Formula, Space group, Functional, Result
AuCoTa, I4mm, r²SCAN, Drude plasma frequency 1.56 eV; r.m.s. Fermi speed 2.74 ×10⁵ m/s; ρ·λ 58.0 ×10⁻¹⁶ Ω m²; smallest principal plasma frequency 1.18 eV; largest intraband plasma frequency 1.71 eV; ρλ product along the best axis 49.3 ×10⁻¹⁶ Ω m²
YScPdAu, F-43m, r²SCAN, Drude plasma frequency 5.90 eV; r.m.s. Fermi speed 6.23 ×10⁵ m/s; ρ·λ 9.14 ×10⁻¹⁶ Ω m²
Mg5Y4Zr, P4/mmm, r²SCAN, Drude plasma frequency 2.46 eV; r.m.s. Fermi speed 2.72 ×10⁵ m/s; ρ·λ 24.4 ×10⁻¹⁶ Ω m²; smallest principal plasma frequency 2.36 eV; largest intraband plasma frequency 2.51 eV; ρλ product along the best axis 23.9 ×10⁻¹⁶ Ω m²
Am2N4Np, Pbam, r²SCAN, Drude plasma frequency 0.36 eV; r.m.s. Fermi speed 0.67 ×10⁵ m/s; ρ·λ 271 ×10⁻¹⁶ Ω m²; smallest principal plasma frequency 0.10 eV; largest intraband plasma frequency 0.47 eV; ρλ product along the best axis 170 ×10⁻¹⁶ Ω m²
NdZn11, I41/amd, r²SCAN, Drude plasma frequency 3.78 eV; r.m.s. Fermi speed 6.10 ×10⁵ m/s; ρ·λ 23.1 ×10⁻¹⁶ Ω m²; smallest principal plasma frequency 3.54 eV; largest intraband plasma frequency 4.22 eV; ρλ product along the best axis 19.8 ×10⁻¹⁶ Ω m²
Sb4TeY5, I4/m, r2SCAN+rVV10, Drude plasma frequency 3.19 eV; r.m.s. Fermi speed 7.40 ×10⁵ m/s; ρ·λ 36.0 ×10⁻¹⁶ Ω m²; smallest principal plasma frequency 3.14 eV; largest intraband plasma frequency 3.31 eV; ρλ product along the best axis 33.4 ×10⁻¹⁶ Ω m²
HfIn4Sc3, Pmma, r²SCAN, Drude plasma frequency 2.68 eV; r.m.s. Fermi speed 3.42 ×10⁵ m/s; ρ·λ 27.0 ×10⁻¹⁶ Ω m²; smallest principal plasma frequency 2.42 eV; largest intraband plasma frequency 2.93 eV; ρλ product along the best axis 24.4 ×10⁻¹⁶ Ω m²
BrI7Sc3, P3m1, r2SCAN+rVV10, Drude plasma frequency 1.32 eV; r.m.s. Fermi speed 2.48 ×10⁵ m/s; ρ·λ 71.5 ×10⁻¹⁶ Ω m²; smallest principal plasma frequency 0.11 eV; largest intraband plasma frequency 1.62 eV; ρλ product along the best axis 47.8 ×10⁻¹⁶ Ω m²